DFT results

[hybrid DFT (HSE06)] O dangling bond (backed by one Si) near the interface of SiO2 on 3C-SiC(001), 3.6 Å into the amorphous SiO2 from interface 1 (remark: one site in one model; its depth differs with its charge; this method missed its lab check): transition level above valence band of 3C-SiC (0/-1) = 1.29 eV